Simulation summary

orthorhombic Nb₆WMo₅ (001) (space group Immm), film thickness 13.6 Å | BEEF-vdW | density of states within about 0.2 eV of the Fermi energy 0.881 states/eV per atom